DFT results

| Crystal | Symmetry | Theory | ΔEg (DFT, original → ZrBeSi-type structure) [eV] | Relative volume change on going to the ZrBeSi-type phase [%] |
|---|---|---|---|---|
| half-Heusler ZrPdGe | F-43m | the relaxation of a second structure type (r2SCAN) | -0.74 | -9.4 |
| CeNiBi | F-43m | the relaxation of a second structure type (r2SCAN) | 0.00 | 0.0 |
| half-Heusler VRuSb | - | the relaxation of a second structure type (r2SCAN) | -0.45 | -5.6 |